Computed values

Crystal	System	Method	Remark	Lower-bound log₁₀ uptake-rate ratio, TiN(100)/SiO2, at 150 °C	Lower-bound log₁₀ uptake-rate ratio, TiN(100)/SiO2, at 250 °C	Lower-bound log₁₀ uptake-rate ratio, TiN(100)/SiO2, at 350 °C	Upper limit of the common logarithm of the ratio of the uptake rate on the (100) surface of TiN to that on SiO2 at 150 °C	Upper limit of the common logarithm of the ratio of the uptake rate on the (100) surface of TiN to that on SiO2 at 250 °C	Upper limit of the common logarithm of the ratio of the uptake rate on the (100) surface of TiN to that on SiO2 at 350 °C
bare TiN(100) vs. amorphous SiO2 (4.1 OH nm⁻²)	initial uptake of bis(tert-butylimido)bis(dimethylamido)molybdenum after the inhibitor ethanol (100 Pa; a layer with a one-molecule gap in each cell wherever it stays), gas-phase precursor at a pressure of 10 Pa	transition-state theory on rev-vdW-DF2//r²SCAN+rVV10 (no better than guessing on published processes)	this method missed its lab check on sticking probabilities; first steps on ideal surfaces, not a film's selectivity; one patch of a glass that a learned potential made; the limits are for a further step that takes 1 s or no time; the slab has a lower form; this approach missed its lab check on selectivity; uptake on SiO2 may be too high; uptake on TiN(100) may be too low	-33.0	-31.1	-29.8	-30.4	-26.7	-24.2